First-principles data

- AlScLa2O6 (space group I4/m, tetragonal), +3% (001) biaxial strain, out-of-plane dimension fixed: GGA-PBE (remark: doubtful) harmonic mean of the directional hole effective masses 3.306 m_0
- InB2P3 (space group R3), +1% biaxial strain in the (11-20) plane: PBE+D3 harmonic mean of the directional hole effective masses 0.356 m_0
- Ca4PI5 (space group I4/mmm, tetragonal): PBE+D3(BJ) harmonic mean of the directional hole effective masses 0.778 m_0
- GeSi15 (space group Amm2), +1.5% biaxial strain in the (010) plane: optB88-vdW harmonic mean of the directional hole effective masses 0.225 m_0
- ordered Cd0.5Zn0.5Se (space group P3m1, trigonal): GGA-PBE harmonic mean of the directional hole effective masses 0.225 m_0
- ordered YBiSe1.5Te1.5 (space group Cm, monoclinic), biaxial ε∥ = -4.5%, (100) plane: PBE+D3(BJ) harmonic mean of the directional hole effective masses 0.308 m_0, strain energy 32.62 meV atom⁻¹, mean in-plane stress (negative in compression) -4.009 GPa
- AlLaO3 (space group Imma, orthorhombic), biaxial ε∥ = -3%, (001) plane: r2SCAN+rVV10 harmonic mean of the directional hole effective masses 0.969 m_0
- AlFeO3 (space group R32, rhombohedral): r²SCAN (remark: doubtful) harmonic mean of the directional hole effective masses 3.571 m_0
- ordered SrHf0.5Zr0.5O3 (space group Pmma, orthorhombic): GGA-PBE (remark: doubtful) harmonic mean of the directional hole effective masses 2.250 m_0
- B5P3N2 (space group R3m, rhombohedral): r²SCAN harmonic mean of the directional hole effective masses 0.312 m_0
- MgCs4As2Cl12 (space group R-3m, rhombohedral): DFT-LDA harmonic mean of the directional hole effective masses 1.762 m_0
- SiC (space group P-6m2, hexagonal), +3.6% (0001) biaxial strain, out-of-plane dimension fixed: GFN1-xTB (tight binding) (remark: doubtful) harmonic mean of the directional hole effective masses 1.788 m_0 [lab value: unstrained SiC (α, P63mc): hole mass = 1 m_e (weighted average)]